According to optB88-vdW, the (11-20) surface of InGaS3 in R3c (6.4 Å film) (remark: doubtful: it includes the strain energy of another functional's geometry) has a surface energy of 0.48 J/m2.

According to HSE06, the (11-20) surface of HgCdSeTe in R3m (4.6 Å film) has an electron affinity of 3.58 eV.

At the LDA (VWN) level, the AgTi$_2$ (001) surface in #139 (11.8 Å thick film) (remark: doubtful: it includes the strain energy of another functional's geometry) shows a surface energy of 3.06 J/m2.

At the LDA level, the B20 MnSi (001) surface (4.4 Å thick film) shows a net magnetic moment of 0.97 μB/atom.

According to MACE-MPA-0 (machine-learned potential), the (100) surface of ZnSnO3 in C2/m (12.6 Å film) has a surface energy of 0.67 J/m2.

According to PBEsol, the CdGeP$_2$ (11$\bar{2}$0) surface in #160 (6.0 Å thick film) has a mean distance to the nearest neighbour of 2.334 Å, a distance between the film's outermost nuclei of 4.785 Å and a shortest distance between two atoms of 2.226 Å.

At the LDA level, ZrHfSeS$_5$ in #6 (remark: doubtful: it includes the strain energy of another functional's geometry) shows a formation energy of -1.45 eV/atom.

At the PBE level, the Mg$_2$Li (10$\bar{1}$0) surface in #155 (7.9 Å thick film) shows a work function of 3.45 eV.

According to r2SCAN, the point defect $\mathrm{Mg_{Na}}$ in calcite-type NaNO$_3$ (1 in every 8 substituted) has a lattice constant a of 4.985 Å, a lattice constant c of 16.27 Å, a mean distance from the doped site to its 6 nearest neighbours of 2.105 Å and a change in volume per atom of -3.030 %.

According to SCAN, VHfSi in #129 has a density of states within about 0.4 eV of the Fermi level of 0.455 states/eV per atom.

According to PBEsol, the Ti$_2$HfN$_3$ (110) surface in #139 (8.7 Å thick film) has a surface energy of 1.57 J/m2.

At the r2SCAN level, the PtHfGe$_2$ (100) surface in #31 (5.7 Å thick film) (remark: doubtful) shows a density of states within about 0.2 eV of the Fermi level of 0.263 states/eV per atom.